Simulation summary

Calculations on the (11-20) surface of SrGa2Si2 (space group P-3m1) (6.3 Å film) with DFT (LDA) (remark: doubtful: it includes the strain energy of another functional's geometry) yield a surface energy of 0.91 J/m2.
Calculations on a (110) slab of tetragonal Hf3Sb (space group I-4) (film thickness 15.7 Å) with PET-OMat-S (machine-learned potential) yield a surface energy of 1.28 J/m2.
Calculations on a (110) slab of monoclinic Ba5Bi2O2 (space group C2/m) (film thickness 10.3 Å) with MS0 (remark: doubtful: it includes the strain energy of another functional's geometry) yield a surface energy of 0.36 J/m2.
Calculations on a (100) slab of orthorhombic AsGa2In3Sb4 (space group Imm2) (film thickness 4.4 Å) with MACE-MPA-0+D3(BJ) (machine-learned potential) yield a surface energy of 0.54 J/m2.